Crystal	Case	Functional	Longest Sc-O bond length within the adsorbate [Å]	Longest C-O bond length within the adsorbate [Å]	Sc-C bond length within the adsorbate [Å]
Sc(acac)3 adsorbed on Al/Sc-terminated Al3Sc(111) precovered with 2.5 CH3CH(CH2)CH3 per nm²	2.03 nm² cell, acac: acetylacetonate	rev-vdW-DF2	2.27	1.50	2.74